With LAK on r2SCAN geometries, we obtain for oxygen-doped Si₃Ge (P-4m2) containing 7.5×10²⁰ cm⁻³ of substitutional O_Ge (6.25% of that sublattice) (ordered alloy, periodic array of neutral dopants, at the undoped r2SCAN lattice, site symmetry mm2, no spin-orbit coupling) (remark: not checked against measurements) an energy of the conduction valley at 0.33 along Γ→Z above the CBM, undoped host of 0.156 eV and a change on doping in the energy of the conduction valley at 0.33 of the way from Γ to Z relative to the band edge of -0.232 eV.
Calculations on the reaction O-H* + InCp → O-In* + CpH (first ligand exchange) on hydroxylated monoclinic HfO₂(-111) surface bearing 2.3 terminal OH and 2.3 bridging OH per nm² (simulation cell of area 1.31 nm²) with transition-state theory on RPBE//r2SCAN+rVV10 (remark: r2SCAN+rVV10 missed its lab check on barriers; other bonds change too) yield a log10 of the barrier-crossing rate in s⁻¹ per vacant site from the gas phase at 100 °C and 1 Torr of -12.5, a log10 of the barrier-crossing rate in s⁻¹ per vacant site from the gas phase at 200 °C and 1 Torr of -9.4, a log10 of the barrier-crossing rate in s⁻¹ per vacant site from the gas phase at 300 °C and 1 Torr of -7.4 and a log10 of the barrier-crossing rate in s⁻¹ per vacant site from the gas phase at 400 °C and 1 Torr of -6.0.
With r2SCAN meta-GGA, we obtain for an O atom (bonded to 1 In and 3 Zn; 3.66 Å from the defect) at an O vacancy (charge +2; the missing O was bonded to 3 In and 1 Zn; nearest metals In at 2.1 Å, In at 2.4 Å, In at 2.7 Å, Zn at 2.8 Å and Zn at 3.4 Å) in amorphous In-Ga-Zn-O (In:Ga:Zn = 2:1:3) (remark: not checked against measurements; a learned potential made the glass; includes a lasting rearrangement of the glass; without the cell's charged background, about 0.2 eV higher per unit of positive charge; with the core hole its sign may differ) an initial-state O 1s binding energy relative to the average for oxygen in the defect-free film of 0.35 eV and an initial-state O 1s core-level shift (CLS) from the same atom's binding energy in the pristine structure of -0.10 eV.
Calculations on Mo(PF₃)₆* dissociating to Mo(PF₃)₅* + PF₃* on Mo/Si-terminated tetragonal MoSi₂ (110) with harmonic transition-state theory on RPBE//rev-vdW-DF2 (remark: only an estimate, as no saddle converged; the reactant is unbound in this method, so this means little) yield a base-10 logarithm of the forward reaction rate constant in s⁻¹ at 200 °C of -3.4, a base-10 logarithm of the forward reaction rate constant in s⁻¹ at 300 °C of -0.5 and a base-10 logarithm of the forward reaction rate constant in s⁻¹ at 400 °C of 1.5.
With r2SCAN meta-GGA, we obtain for layered hexagonal (held flat) AlN with Mg on 16.7% of the cation sites and Ge on 16.7% of the cation sites (stress-free, one quasi-random Al32Mg8Ge8N48 cell) (remark: not checked against measurements) an a lattice parameter of 3.334 Å and a lattice constant c of 4.231 Å.
With ωB97X-D3(BJ), we obtain for the gas-phase ligand-exchange reaction Sn(N(CH₃)₂)4 + SiH₂Cl₂ → Sn(N(CH₃)₂)3Cl + SiH₂ClN(CH₃)₂ a singlet TS entropy relative to isolated reactants (T = 298 K, p = 1 bar) of -202.0 J/(mol K) and a ZPE correction to the singlet barrier height measured from the isolated reactants of 11.8 kJ mol⁻¹.
With HSE06 hybrid DFT, we obtain for the magnesium-carbon pair (Mg_Si–Cᵢ) in 4H-silicon carbide (No. 186) (4H polytype, charge +1, spin 1/2, on the quasi-cubic site of Si, about Cs symmetry, nucleus: Si with 4 C at 1.88 to 1.91 Å, 2.39 Å from the atom with the most spin) (remark: the isotropic part lacks core polarization) an isotropic ²⁹Si hyperfine parameter A_iso of -59.4 MHz and an A_dip(²⁹Si) (A∥ = A_iso + 2A_dip) of -4.17 MHz.
Calculations on Sb on Si's site next to a vacancy of Si in diamond cubic Si (Fd-3m) (in its lowest form at each charge) with HSE06 hybrid DFT (remark: the spin is unsure) yield a ΔE^f (q = 0, hydrostatic, ΔV/V_0 = -1.5%) of -91 meV, a ΔE^f (q = 0, hydrostatic, ΔV/V_0 = +1.5%) of 67 meV, a change in defect formation energy at -2% biaxial strain in the (001) plane, most favorable orientation, charge state 0 of -503 meV, a change in defect formation energy at +2% biaxial strain in the (001) plane, most favorable orientation, charge state 0 of -61 meV, a formation energy at -1% strain under [110] uniaxial stress relative to the unstrained crystal, charge state 0, energetically most favourable orientation of -195 meV and a formation energy at +1% strain under [110] uniaxial stress relative to the unstrained crystal, charge state 0, energetically most favourable orientation of -18 meV.
Calculations on interstitial Co in amorphous Zr₂Al₂O₇ (defect charge 0, energetically preferred site of each cell, arithmetic mean over cells) with DD-PBE0 on r2SCAN geometries (remark: not checked against measurements; a learned potential made the glass; charge or spin leaves the guest in some cells) yield an E_sol (ref. free Co atom) of -1.23 eV.
Calculations on In-O bond breaking by OH⁻(aq) in In₂O₃ modeled as an In(OH)₂(H₂O)-OIn(OH)₂(H₂O) cluster (3 additional explicit water molecules, 1 M etchant, hydrolysis) with ωB97M-V/SMD//B3LYP-D4 (remark: this method missed its lab check; the metal has fewer neighbors than in many solids, so may react far more easily than its film; the metal may hold too few waters; ωB97M-V's barriers on metals are below measured ones; forms with a further bridge, which can be much lower, were left out) yield an overall free-energy barrier ΔG‡ (25 °C, largest climb from the reactants or any earlier minimum) of 32.7 kJ mol⁻¹ and a log10 of the pseudo-first-order Eyring rate constant per bond in s⁻¹ at 25 °C and 1 mol/L etchant of 7.1.
With DD-PBE0 on HSE06 geometries, we obtain for the lanthanum-phosphorus pair (LaHf–PSi) in zircon-type hafnium orthosilicate (charge +1, spin 1/2, about C2v symmetry, nucleus: O with 1 Si at 1.62 Å, 1 Hf at 2.20 Å and 1 La at 2.29 Å, 2.64 Å from the atom with the most spin, mean of 2 alike) a ¹⁷O isotropic hyperfine coupling constant of -19.0 MHz, an electron–nuclear dipolar coupling constant T for ¹⁷O (A∥ = A_iso + 2T) of -28.2 MHz, a ¹⁷O C_Q of 4.13 MHz and a spin-up minus spin-down electron count in the atom's Voronoi cell of 0.166 electrons.
Calculations on the aqueous species Sb(O₂)(OH)₅²⁻ (octahedral, singlet, ligand bound by 1 O; ligand, in any protonation state: peroxide) with ωB97M-V/SMD//B3LYP-D4 with no outer waters yield an IAO partial charge of Sb of 2.35 e, a q_IAO(O₂ ligand) of -1.42 e, an average OH ligand charge (IAO) of -0.59 e and a most positive H atomic charge (IAO) of 0.392 e.
Calculations on gaseous SiPh (name: phenylsilicon) with binary-encounter-Bethe (BEB) theory on G0W0 levels//ωB97X-D3(BJ) (remark: not checked against measurements) yield an incident electron energy at maximum ionization cross section of 65 eV.
With ωB97M-V/SMD//B3LYP-D4, we obtain for the aqueous Si-O bond scission in Si(NH₂)₂(OH)-OSiH₃, a silicon oxynitride cluster, by HF in the presence of H₃PO₄ (associative reaction path, 1 M etchant as a preformed complex, 3 added explicit waters) (remark: this method missed its lab check; the change with temperature is unreliable; probably overstates the barrier, as another protonated group would leave first) an effective activation Gibbs energy at 80 °C (maximum rise above the lowest preceding minimum, reactants and off-path minima included) of 63.0 kJ mol⁻¹, a log10 of the per-bond transition state theory rate in s⁻¹ at 80 °C with 1 M preformed etchant complex of 3.5, an effective activation Gibbs energy at 160 °C (maximum rise above the lowest preceding minimum, reactants and off-path minima included) of 64.5 kJ mol⁻¹ and a log10 of the per-bond transition state theory rate in s⁻¹ at 160 °C with 1 M preformed etchant complex of 5.2.
Calculations on (CH3)2NNH2 adsorbed on Ru(0001) precovered with 2.5 acac per nm² (1.59 nm² cell, acac: acetylacetonate) with rev-vdW-DF2 (remark: this method missed its lab check on clean surfaces) yield an adsorbate binding energy (negative = attractive) of -1.03 eV.
With CCSD(T)//ωB97X-D3(BJ), we obtain for the gas-phase DEA pathway from In(SiCl₃)Cl₂ to the fragment anion SiCl₃⁻ and its neutral counterpart InCl₂ (remark: not checked against measurements) a 0 K thermochemical threshold energy of -0.35 eV.
Calculations on the aqueous-phase intermediate of Si-O bond breaking in cluster Si(OSiH₃)(CH₃)₂-OSiH₃ (low-k organosilicate model) by anionic H₂PO₄⁻ (3 further explicit waters, etchant at 1 mol/L, associative path; at this point: adduct) with ωB97M-V/SMD//B3LYP-D4 yield a Wiberg bond index of the Si–O bond to the leaving group of 0.49, an intrinsic atomic orbital (IAO) charge on the Si center of 1.63 e and an IAO charge q(O) of the leaving atom of -1.01 e.
With HSE06 hybrid DFT, we obtain for a rhenium substitutional on tungsten (ReW) in 2H-tungsten diselenide (net magnetization 0 μB (q = +1), 1 μB (q = 0)) (remark: such energies were too low in their lab check) a vertical photoluminescence energy for electron capture at charge +1 of 0.18 eV, a vertical excitation energy from the defect level to the CBM, initial charge state 0 of 0.65 eV, a vertical photoluminescence energy for hole capture at charge 0 of 0.78 eV and an E_abs for hole photoemission to the valence band from q = +1 (vertical) of 1.25 eV.
Calculations on a C atom (in C2H5Zn; bonded to 3 H and C) of the adsorbed product of the step ZnEt2 → ZnEt* + Et* on adsorbate-free Co (0001) facet (at a coverage of 1.19/nm²) with PBEsol ΔSCF on r2SCAN+rVV10 geometries (remark: not checked against measurements; the product may have lower forms; the hole is probably overscreened in this small cell; a charge-transfer final state, so the main line may lie higher) yield a C 1s core-level shift vs. C bonded to 3 H and C in gaseous DEZ (adsorbate-free surface work function added) of -0.82 eV.
With HSE06+D3(BJ), we obtain for the F-decorated V_S near the interface between amorphous HfO₂ and monolayer WS₂ (1.5 Å from interface 1 in monolayer WS₂) (remark: one site in one model; not checked against measurements) a binding energy (positive if bound) relative to interstitial F 0.9 Å into the amorphous HfO2 (Fermi level at the VBM of monolayer WS2) of 2.06 eV and a binding energy (positive if bound) relative to interstitial F 0.9 Å into the amorphous HfO2 (Fermi level at mid-gap of monolayer WS2) of -0.01 eV.
With RPBE on rescaled rev-vdW-DF2 geometries, we obtain for subsurface F_i in CuAl₂(001) (θ phase, Al termination) (F: 1.4 at./nm², strongest-binding site 2.15–5 Å deep) (remark: the same calculation in rev-vdW-DF2 missed its lab check on pure metals) a ΔE_abs = E(host + F) + ½ E(H₂, gas) − E(host) − E(HF, gas) of 0.00 eV.
With optB88-vdW//rev-vdW-DF2, we obtain for the formation of 2 NH₂* from N₂H₄* on Rh(211) at a precoverage of 2.8 CH₂CHCH₂ nm⁻² (A = 1.07 nm²) (remark: not checked against measurements) an energy of reaction with all species adsorbed separately of -1.69 eV.
With r2SCAN meta-GGA, we obtain for a tungsten substitutional on aluminum (WAl) in wurtzite aluminum nitride (net magnetization 1 μB (q = +2), 2 μB (q = +1)) (remark: this method missed its lab check) a charge-state transition level (2+/+) referenced to the VBM of 1.77 eV and a charge-state transition level (2+/+) under the CBM of 3.14 eV.
With HSE06 hybrid DFT, we obtain for Hg on Ti's site in tetragonal SrTiO3 (I4/mcm) (charge -1, spin 1/2, about C1 symmetry, nucleus: Sr with 11 O at 2.54 to 2.91 Å, 3.41 Å from the atom with the most spin, mean of 2 alike) (remark: this charge is never the stable one; some of the distortion may be the host's own; the isotropic part lacks core polarization) a principal HFCC A(⁸⁷Sr), smallest in magnitude of 1.03 MHz, a ⁸⁷Sr principal hyperfine coupling constant of intermediate magnitude of 1.05 MHz and a principal HFCC A(⁸⁷Sr), greatest in magnitude of 1.08 MHz.